Computed values

C4H7I2NSe2 [Cc] / DFT (r2SCAN) / cell volume per atom: 16.4 Å³ per atom
Si4SO7 [R3] / DFT (r2SCAN) (remark: doubtful: it includes the strain energy of another functional's geometry) / formation energy: -2.04 eV atom⁻¹
15R-ZnS [R3m], +2.25% shear strain between [1-100] and [11-20] / hybrid DFT (HSE06) / theoretical minimum direct band gap: 3.396 eV [experiment: unstrained ZnS (cubic, F-43m): band gap = 3.8 eV (single crystal)]
Nb2AuAl [I4/mmm] / PBEsol+DMFT / largest local d moment surviving at long times in the paramagnet: 0.133 Bohr magnetons / max. d-shell μ_inst: 1.739 Bohr magnetons / quasiparticle mass renormalization: 1.106
Rb2PtF5 [#123] / PET-MAD-S 1.6 (machine-learned potential) / min. optical phonon freq. at Γ (imag. as negative): 54.20 cm-1
Cs4Rb2SbP [#187], using the Cs4K2SbP cell parameters / hybrid DFT (HSE06) / theoretical VBM–CBM gap: 0.59 eV
HfV3Al2C2 [#156] / PET-OMAD-S (machine-learned potential) / cell volume per atom: 12.8 Å³ per atom
Al2Ge2O7 [#12], P = 9 GPa / GLLB-SC / CBM effective mass: 0.42 mₑ
SrSbVO5 [#2], (100) biaxial strain, ε = -2% / DFT (PBEsol) (remark: doubtful) / CBM effective mass: 2.54 mₑ
Pb2CaNP [#123] / hybrid DFT (HSE06) / D(E) averaged from about 0.2 eV below to about 0.2 eV above EF: 0.209 states/eV per atom
LiAg2TaSe4 [P-42m] / DFT (PBEsol) / c13: 4.37 GPa / c33: 28.02 GPa / c44: 3.34 GPa / Poisson's ratio from the Hill-averaged bulk and shear moduli: 0.300
Bi4SnS4 [#12] / DFT (r2SCAN) (remark: doubtful: the gap is so narrow that the bands may be crossed or inverted) / theoretical VBM–CBM gap: 0.13 eV
xenon (Xe) [#229], P = 2 GPa / rVV10 (remark: doubtful) / hole effective mass (harmonic mean over directions): 0.869 mₑ
barium orthosilicate (Ba2SiO4) [#11], (100) biaxial strain, ε = -2.4% / r2SCAN50 / theoretical VBM–CBM gap: 9.31 eV
In5Al2As3Sb4 [#160], using the Ga5Al2As3Sb4 cell parameters / DFT (r2SCAN) / average nearest-neighbor distance: 2.516 Å / average nearest-neighbor distance at the 4-coordinate In site: 2.611 Å
manganese diboride (MnB2) [#191] / vdW-DF-cx+SOC / D(E) averaged from about 0.4 eV below to about 0.4 eV above EF: 0.283 states/eV per atom / largest single-site spin moment (m_max): 2.139 Bohr magnetons / maximum absolute local orbital moment: 0.007 Bohr magnetons [experiment: ordered moment = 2.6 μB (for Mn, 77 K)]
tetraindium triselenide (In4Se3) [#166] / PET-OMAD-S (machine-learned potential) / formation energy: -0.38 eV atom⁻¹
Ag6ZnGa [P-6m2], at 3 GPa / BLYP (remark: doubtful: the k-mesh, or the interpolation on it, may be too coarse) / D(E) averaged from about 0.2 eV below to about 0.2 eV above EF: 0.285 states/eV per atom
Ga7N3As3Sb [#44], under uniaxial strain of +2% in the [100] direction, other dimensions fixed / SOGGA11 / strain-induced change in total energy: 2.506 meV atom⁻¹ / tension-positive uniaxial stress: 2.885 GPa
Mg2LaTaO6 [#148], P = 2.5 GPa / PET-MAD-S 1.6 (machine-learned potential) / cell volume per atom: 12.6 Å³ per atom
MnFe5In4 [#123] / PET-OMat-S (machine-learned potential) / min. optical phonon freq. at Γ (imag. as negative): 50.75 cm-1
Sc5PSe4 [#87], under uniaxial strain of +1.6% in the [100] direction / SCAN / theoretical VBM–CBM gap: 0.00 eV
AgBSe2 [#15] / hybrid DFT (HSE06) / theoretical VBM–CBM gap: 1.70 eV
LaGaN2 [#152] / DFT (r2SCAN) / cell volume per atom: 15.2 Å³ per atom
Zr2AuGa3 [#166], (11-20) biaxial strain, ε = -1.2% / DFT (PBEsol) / cell volume per atom: 16.8 Å³ per atom
W5V3 [#65] / DFT (r2SCAN) / crystal density: 14.96 g/cm3 / average nearest-neighbor distance: 2.672 Å / lattice constant a: 6.200 Å / unit-cell parameter b: 8.778 Å / unit cell dimension c: 4.374 Å / W-site bond distance averaged over the first neighbor shell: 2.781 Å
ZnMn2TiO6 [R3], +1.5% biaxial strain in the (0001) plane / DFT (r2SCAN) (remark: doubtful) / hole effective mass (harmonic mean over directions): 3.414 mₑ
C14H14N4O4 [#2], (001) biaxial strain, ε = +1.5% / HSE06+D3(BJ) / theoretical minimum direct band gap: 3.149 eV
carbon diselenide (CSe2) [#205] / r2SCAN+rVV10 / theoretical VBM–CBM gap: 0.00 eV
CuHg2InS4 [#31] / hybrid DFT (HSE06) / theoretical VBM–CBM gap: 0.78 eV
NbW2AlC2 [P63/mmc] / LAK (remark: doubtful: the average over energy may be far from the value at the Fermi level itself, and can even change the other way) / D(E) averaged from about 0.4 eV below to about 0.4 eV above EF: 0.513 states/eV per atom
Zr3FeCu [#69] / DFT (PBEsol) / theoretical VBM–CBM gap: 0.00 eV